DFT-r2SCAN gives the 36 Ga atoms in amorphous Ga-Zn mixed oxide with a molar Ga-to-Zn ratio of 1:1 (defect-free, quenched sample 3) (remark: not checked against measurements; a learned potential made the glass) an rms deviation of per-atom initial-state Ga 1s shifts from their mean of 0.27 eV, a minimum minus mean Ga 1s binding energy in the initial-state approximation of -0.63 eV and an initial-state E_B,max − ⟨E_B⟩ for the Ga 1s level of these atoms of 0.65 eV.